DFT results

Calculations on Ni on B's site in BN [F-43m] (charge -1, spin 1, about Cs symmetry, nucleus: Ni with 4 N at 1.81 to 1.82 Å, part of the defect and with the most spin) with DD-PBE0 on HSE06 geometries (remark: not checked against measurements) yield a NQCC of ⁶¹Ni of -61.9 MHz.
Calculations on substitutional nickel on the lanthanum site in hexagonal La2O3 (charge -1, spin 1, about C3v symmetry, nucleus: Ni with 4 O at 2.00 to 2.03 Å, part of the defect and with the most spin) with PBEsol on HSE06 geometries (remark: not checked against measurements) yield a NQCC of ⁶¹Ni of 14.0 MHz.
With r2SCAN on HSE06 geometries, we obtain for a nickel interstitial defect neighboring zinc on a lattice site in Si-I (charge 0, spin 1, about C3v symmetry, nucleus: Ni with 1 Zn at 2.30 Å and 6 Si at 2.48 to 2.59 Å, part of the defect and with the most spin) (remark: not checked against measurements; the ground state is unsure) a NQCC of ⁶¹Ni of 10.7 MHz.
With HSE06 hybrid DFT, we obtain for substitutional nickel on the titanium site in rutile (O2Ti) (charge +1, spin 1/2, about C1 symmetry, nucleus: Ni with 6 O at 1.85 to 1.89 Å, part of the defect, 1.85 Å from the atom with the most spin) (remark: not checked against measurements; this charge is never the stable one; the ground state is unsure) a NQCC of ⁶¹Ni of -6.65 MHz and an electric field gradient asymmetry parameter of 0.54.